DFT results

ZrPtS2Se2, I dopant on a S site (IS) (next to 1 Pt and 2 Zr) in a sheet, 25% I substitution by LDA → calculated largest gap near EF 0.281 eV, calculated energy separation between the highest filled and lowest empty states 0.000 eV
MgAl2SiO6 (space group P-3m1, #164), neutral Mg-on-Si antisite defect (MgSi), cell size N_atoms = 40 by HSE06 → calculated largest gap near EF 4.741 eV, calculated energy separation between the highest filled and lowest empty states 0.000 eV, M_tot per cell 1.985 Bohr magnetons, highest spin magnetic moment among all atomic sites 0.226 Bohr magnetons